Q: What does r2SCAN and HSE06 give for BaN7Si4Yb (P63mc, No. 186)?
A: The static dielectric constant is 12.0.

Q: What does r2SCAN+rVV10 and PBEsol+U give for Ba2Cu2Se5U (C2/m, No. 12)?
A: The static dielectric constant is 15.1.